Calculated properties

crystal	case	method	remark	result
amorphous La2Si2O7	reaction Si-O + HF → Si-F + H-O of one molecule with one Si-O bond, at one 1.64 Å bond picked for a low product, with the attacked Si bonded to 4 O, and the leaving O to 1 Si and 2 La at angles of 96° and 108° to the bond, before the molecule comes	r2SCAN+rVV10	a learned potential made the glass	net Bader charge of the silicon atom under attack 3.20 e; atoms-in-molecules (AIM) net charge of the leaving oxygen -1.52 e
porous OSG (SiCOH) with CH3/Si = 2/3 (Si$_{27}$C$_{18}$O$_{45}$H$_{54}$ cell)	reaction Si-CH3 + CH3OH → Si-OCH3 + CH4 of one molecule with one Si-CH3 bond, TS structure, single representative site, starting from Si-C length 1.84 Å, attacked Si coordination 3 O + 1 C, leaving C coordination 3 H + 1 Si, angles at C of 109, 111 and 112 deg to the bond	r2SCAN+rVV10	the glass is a bond-switching model	net Bader charge of the silicon atom under attack 3.19 e; atoms-in-molecules (AIM) net charge of the leaving carbon -0.61 e; Bader charge of the oxygen from the molecule -1.30 e; AIM charge on the hydrogen atom being transferred 0.52 e
amorphous SiOCN network in which 11% of the atoms are hydrogen (simulation cell Si$_{40}$O$_{40}$N$_{18}$C$_{10}$H$_{14}$)	reaction Si-N + H2S → Si-SH + H-N of one molecule with one Si-N bond, at one 1.74 Å bond picked as typical, with the attacked Si bonded to 3 O and 1 N, and the leaving N to 1 H and 2 Si at angles of 107° and 139° to the bond, before the molecule comes	r2SCAN+rVV10	the glass is a bond-switching model	net Bader charge of the silicon atom under attack 3.22 e; atoms-in-molecules (AIM) net charge of the leaving nitrogen -1.96 e
Hf$_2$Si$_2$O$_5$N$_2$ in the amorphous state	reaction Si-N + H2 → Si-H + H-N of one molecule with one Si-N bond, at one 1.68 Å bond picked as typical, with the attacked Si bonded to 2 O and 2 N, and the leaving N to 2 Si and 1 Hf at angles of 126° and 134° to the bond, before the molecule comes	r2SCAN+rVV10	a learned potential made the glass	net Bader charge of the silicon atom under attack 3.18 e; atoms-in-molecules (AIM) net charge of the leaving nitrogen -2.19 e
Si$_{28}$B$_6$P$_4$O$_{75}$ model of BPSG with three B and two P for every 14 Si	reaction Si-O + HBr → Si-Br + H-O of one molecule with one Si-O bond, in the product state after cleavage of one typical Si–O bond (length 1.61 Å, Si–O–Si angle 150°, Si center bound to 4 O, departing O to 2 Si)	r2SCAN+rVV10	the glass is a bond-switching model	net Bader charge of the silicon atom under attack 3.16 e; atoms-in-molecules (AIM) net charge of the leaving oxygen -1.45 e; Bader charge of the bromine from the molecule -0.68 e; AIM charge on the hydrogen atom being transferred 0.65 e
hydrogenated amorphous silicon carbide (SiC:H) with 42% H (modelled as Si40C44H60)	reaction Si-CH3 + CH3OH → Si-OCH3 + CH4 of one molecule with one Si-CH3 bond, at one 1.89 Å bond picked as typical, with the attacked Si bonded to 4 C, and the leaving C to 3 H and 1 Si at angles of 111°, 111° and 112° to the bond, at the transition state	r2SCAN+rVV10	the glass is a bond-switching model	net Bader charge of the silicon atom under attack 2.65 e; atoms-in-molecules (AIM) net charge of the leaving carbon -0.45 e; Bader charge of the oxygen from the molecule -1.27 e; AIM charge on the hydrogen atom being transferred 0.50 e
HfSiO$_4$ in the amorphous state	reaction Si-O + CH3OH → Si-OCH3 + H-O of one molecule with one Si-O bond, at one 1.6 Å bond picked for a low transition state, with the attacked Si bonded to 4 O, and the leaving O to 1 Si and 1 Hf at an angle of 151° to the bond, before the molecule comes	r2SCAN+rVV10	a learned potential made the glass	net Bader charge of the silicon atom under attack 3.23 e; atoms-in-molecules (AIM) net charge of the leaving oxygen -1.48 e
silicon-rich a-SiN:H ([H] = 13 at.%, cell composition Si$_{52}$N$_{56}$H$_{16}$)	reaction Si-N + HCl → Si-Cl + H-N of one molecule with one Si-N bond, for one 1.71 Å Si–N linkage taken as typical, its target Si having 4 bonds to N and its leaving N bridging 3 Si at 105° and 117° to the linkage, with the molecule at the site before reaction	r2SCAN+rVV10	the glass is a bond-switching model	net Bader charge of the silicon atom under attack 3.08 e; atoms-in-molecules (AIM) net charge of the leaving nitrogen -2.31 e; Bader charge of the chlorine from the molecule -0.42 e; AIM charge on the hydrogen atom being transferred 0.36 e